First-principles data

When the reaction Ru(dmpd)2 → C14H21Ru* + H* (by C-H scission; Ru(dmpd)2 = bis(2,4-dimethylpentadienyl)ruthenium) at a full inhibitor layer of aniline (bound by aniline → C6H6N* + ½ H2; 1.9 per nm²), less one molecule per cell, on clean Ru(0001) (1.57 nm² cell) is calculated with r2SCAN+rVV10, the Bader charge of the reacting Ru atom at the transition state is 0.10 e, the Bader charge of the reacting C atom at the transition state is -0.31 e and the Bader charge of the reacting H atom at the transition state is -0.06 e.